First-principles data

| formula | symmetry | system | functional | remark | magnetic moment per atom [μB per atom] | measured |
|---|---|---|---|---|---|---|
| AgCrTe2 | No. 160 | +2% (0001) biaxial strain | r2SCAN+rVV10 | - | 0.8 | - |
| ordered Hf0.5Ti0.5VO4 | No. 35 | -2% (010) biaxial strain | r²SCAN | - | 0.2 | - |
| rock-salt CoO | - | - | vdW-DF-cx | not the ground state | 1.3 | - |
| Bi2MnAlO6 | No. 38 | - | GGA-PBE | - | 0.4 | - |
| TiCu3O4 | No. 10 | at 4.5 GPa | GGA-PBEsol | - | 0.1 | - |
| hexagonal LuFeO3 | No. 185 | - | RPBE | - | 0.9 | LuFeO3 (orthoferrite, Pnma): saturation moment per atom 0.0108 μB (in a saturating field, weak ferromagnetic moment of canted antiferromagnet) |
| SrCaHfMnO6 | No. 47 | at the lattice parameters of SrCaTiMnO6 | GGA-PBEsol | - | 0.3 | - |
| CoPt2Ni | P3m1 | +3% biaxial strain in the (0001) plane | DFT-LDA | - | 0.8 | - |
| CuFe2Co2Ni7 | No. 115 | strained +3.38% in shear between [110] and [001] | GGA-PBE | - | 1.0 | - |
| RuCoNi2 | No. 9 | under uniaxial strain of +2.4% in the [100] direction | DFT-LDA | - | 0.6 | - |
| VSnS4 | No. 156 | ferromagnetic configuration | r²SCAN | - | 0.2 | - |
| H4FeMnO4 | No. 10 | - | rVV10 | not the ground state | 0.9 | - |
| CoMo3 | No. 71 | at the lattice parameters of WMo3 | GGA-PBEsol | - | 0.4 | - |
| Fe2PCl | P4mm | -2% uniaxial strain along [110] | rev-vdW-DF2 | - | 1.1 | - |
| cubic CaRuO3 | - | - | DFT-LDA | - | 0.2 | - |
| MnCo3PtNi3 | No. 115 | - | GGA-PBEsol | - | 1.1 | - |
| MnGeO3 ilmenite | - | - | GGA-PBEsol | - | 0.0 | - |
| Mn3Si | No. 225 | - | GGA-PBE | doubtful | 0.3 | - |
| Ba2CoSi2O7 | No. 113 | - | PBE+U | - | 0.0 | - |
| Ti3VO8 | No. 8 | +2% (001) biaxial strain | GGA-PBEsol | - | 0.1 | - |
| bcc Fe | No. 229 | under uniaxial strain of +2.4% in the [001] direction | DFT-LDA | - | 2.1 | unstrained Fe (Im-3m): saturation moment per atom 2.22 μB (ground state) |
| EuZn2Sn2 | No. 129 | - | PBE+U | - | 0.0 | - |
| FeCoSn2 | No. 191 | - | GGA-PBE | - | 0.4 | - |
| Bi2MnFeO6 | No. 146 | - | GGA-PBE | - | 0.7 | - |